DFT results

With PBEsol, we obtain for the band of the Si-N stretch of NH2 bonded to Si (mixed with the motion of the slab's own bonds; one mode per cell) at the reacting site after the step NH3(g) → NH2* + H* (at the two atoms of one dimer (bare Si and bare Si)) on bare silicon (001) surface with a 2×1 reconstruction (2.4 nm² cell) (remark: the product may have lower forms) a harmonic frequency ω of 824 cm⁻¹.